Within SevenNet-0 (machine-learned potential), B$_{3}$PSb$_{2}$ (P3m1, no. 156) is found to have a volume of 16 Å³ per atom.